Calculated properties

According to PBE, Ni2Al3Ge (Fd-3m) has a lattice constant a of 11.01 Å.